DFT results

Within DFT (r2SCAN), cubic perovskite SrFeO3 is found to have an energy required to liberate one O2 molecule of 2.04 eV per molecule and a first-step weight loss due to O2 release of 2.1 %.